First-principles data

We ran PBEsol on HSE06 geometries on the Sr–La complex (Sr<sub>Hf</sub>–La<sub>Zr</sub>) in HZO (Pc, no. 7) (polar orthorhombic phase, Hf and Zr in alternate (001) planes, charge 0, spin 1/2, about C1 symmetry, nucleus: O with 2 Zr at 2.06 to 2.13 Å and 1 Hf at 2.15 Å, 2.75 Å from the atom with the most spin) (remark: the defect's images may have set the spin's place) and found that its isotropic hyperfine parameter a for ¹⁷O is -3.03 MHz, its anisotropic part b of the ¹⁷O hyperfine interaction (A∥ = a<sub>iso</sub> + 2b) is -6.87 MHz, its C<sub>Q</sub>(¹⁷O) is 0.83 MHz and its N↑ − N↓ in the atom's Voronoi cell is 0.043 electrons.